Calculated properties

Task: estimate the LAK on r2SCAN+rVV10 geometries result for Cl-doped 2H-MoS₂ (P63/mmc) with 1.56% of S sites substituted (5.8×10²⁰ cm⁻³) (no SOC, bulk layered, periodic neutral dopants at the undoped r2SCAN+rVV10 lattice constants, m site) (remark: not checked against measurements; another form is close in energy, and other methods may prefer it).
Answer: share of the conduction band edge on Cl 1.6 % and spin splitting of the conduction band edge (minority minus majority) 0.002 eV